According to r2SCAN+rVV10//rev-vdW-DF2, the reaction Ru(PhEt)(chd)* → Ru(cyclo[CH2CHCHCHCHCH])(PhEt)* + H* on Ru(0001) precovered with 7.5 O per nm² (1.59 nm² cell, PhEt: ethylbenzene, chd: 1,3-cyclohexadiene) (remark: the same calculation in rev-vdW-DF2 missed its lab check on clean surfaces' barriers) has an activation barrier relative to the adsorbed reactant of 0.57 eV and a coverage-induced shift of the transition-state energy from its clean-surface value, both relative to the gas phase of -0.31 eV.
According to detailed balance with unit sticking on optB88-vdW//rev-vdW-DF2, MoO2F on Mo(321) (remark: the same calculation in rev-vdW-DF2 missed its lab check on binding energies) has a log10 of the desorption rate constant in s⁻¹ at 200 °C of -45.8, a log10 of the desorption rate constant in s⁻¹ at 300 °C of -34.6 and a log10 of the desorption rate constant in s⁻¹ at 400 °C of -26.7.
According to DFT-r2SCAN, a Ga atom (bonded to 4 O; 2.64 Å from the defect) at interstitial H (charge -1; as H on metal; nearest metals Ga at 1.6 Å, Zn at 1.8 Å, Zn at 2.5 Å, Ga at 2.6 Å and Zn at 2.7 Å) in amorphous InGaZnO4 (cooled at 3 K/ps) (remark: not checked against measurements; a learned potential made the glass; usually not the lowest form at this charge; without the cell's charged background, about 0.2 eV higher per unit of positive charge; with the core hole its sign may differ) has a Ga 1s BE shift (initial state only) vs. mean Ga BE of the defect-free film of -0.19 eV and an initial-state Ga 1s core-level binding energy shift relative to the same atom in the defect-free structure of -0.07 eV.
According to r2SCAN ΔSCF on r2SCAN+rVV10 geometries, a C atom (bonded to H, 2 C and Pt) of intact adsorbed Pt(MeCp)Me3 on bare Si(100) p(2×2) surface with tilted dimers (surface concentration Γ = 0.85 nm⁻²) (remark: not checked against measurements; partly dissociated, with a bond stretched by over 18%; at best metastable, as a reacted form is lower) has an initial-state part of the C 1s shift (relative to C bonded to H, 2 C and Pt in gaseous Pt(MeCp)Me3, 1.41, 1.43 and 2.33 Å from its heavy neighbours) of 0.86 eV.